First-principles data

Q: What does DFT (r2SCAN) give for Mg2SeS in #122?
A: The bulk elastic modulus is 55 GPa.

Q: What does DFT (r2SCAN) give for NaSrRhH6 in F-43m?
A: The bulk elastic modulus is 40 GPa.